Q: What does DFT (r2SCAN) give for Ni₅Cu₆ in C2/m, monoclinic?
A: The formation energy is 0.05 eV/atom.

Task: estimate the DFT (r2SCAN) result for Na₃AgO₂ in Ibam, orthorhombic.
Answer: formation energy -1.16 eV/atom

Task: estimate the r2SCAN+U result for Na₂CeMnO₄ in P2/m, monoclinic.
Answer: formation energy -2.52 eV/atom

Q: What does DFT (r2SCAN) give for Heusler Pd2MnGe in Fm-3m?
A: The formation energy is -0.43 eV/atom.

Q: What does r2SCAN+rVV10 give for Ti2In2N in R-3m?
A: The formation energy is -0.97 eV/atom.

Q: What does r2SCAN+rVV10 give for CsGdZnTe₃ in Cmcm, orthorhombic?
A: The formation energy is -1.29 eV/atom.

Q: What does DFT (r2SCAN) give for ZrRh₂Si₂ in I4/mmm, tetragonal?
A: The formation energy is -1.05 eV/atom.

Q: What does DFT (r2SCAN) give for Ti₈C₃N₂ in R3̄m, rhombohedral?
A: The formation energy is -1.18 eV/atom.

Task: estimate the r2SCANh result for TlAg₁₇In₉Al₉O₃₆ in P3m1, trigonal.
Answer: formation energy -1.62 eV/atom

Q: What does DFT (r2SCAN) give for TaV₅C₆ in C2/m, monoclinic?
A: The formation energy is -0.54 eV/atom.

Q: What does DFT (r2SCAN) give for Mg₄Sb₂O₉ in P1̄, triclinic?
A: The formation energy is -2.37 eV/atom.

Q: What does DFT (r2SCAN) give for Ba₈SrAu₄ZrO₁₆ in P1, triclinic?
A: The formation energy is -2.18 eV/atom.